## triclinic Hf3ZrO8 (space group P1, #1)
PBE results
effective mass of electrons: 1.54 m_e

## monoclinic Li4ScNbN4 (space group P2/m, #10), -2% uniaxial strain along [100]
PBEsol results
effective mass of electrons: 0.59 m_e

## monoclinic Sc3In3AlN7 (space group Cm, #8), +2% biaxial strain in the (001) plane
PBE results
remark: doubtful
effective mass of electrons: 0.19 m_e

## InSe, sheet
PBE+D3(BJ) results
effective mass of electrons: 0.18 m_e

## tetragonal HfZr2TiSe8 (space group P-4m2, #115)
r2SCAN results
effective mass of electrons: 0.18 m_e

## monoclinic NaLi2Bi3S6 (space group C2/m, #12), +1.5% biaxial strain in the (010) plane
PBE results
effective mass of electrons: 0.26 m_e

## monoclinic HfGeSiO6 (space group P2, #3)
PBE results
effective mass of electrons: 0.66 m_e

## rhombohedral Ga4AlP2As3 (space group R3m, #160), +1% biaxial strain in the (0001) plane, other dimensions held
LDA results
effective mass of electrons: 0.07 m_e